DFT results

compound & space group & case & functional & result & experiment \\
\hline
strontium zinc germanide SrZn$_{4}$Ge$_{3}$ & P4/mmm & Hf$_{Sr}$, x_Hf = 25% & HSE06 & density of states within about 0.4 eV of the Fermi energy 0.197 states/eV per atom & - \\
PuP & Fm-3m & - & HSE06 & theoretical E$_{g}$ 0.00 eV & band gap 0 eV (a metal, no gap) \\
copper iron antimonide CuFeSb & P4/nmm & (100) surface plane, d$_{slab}$ = 3.8 Å & HSE06 & density of states within about 0.2 eV of the Fermi energy 0.212 states/eV per atom; spin polarization near E$_{F}$ -32.84 %; maximum local spin moment 3.255 μ_B & - \\
tantalum tin platinum selenide TaSnPt$_{2}$Se$_{8}$ & Pm & - & rVV10 & density of states within about 0.4 eV of the Fermi energy 0.299 states/eV per atom & - \\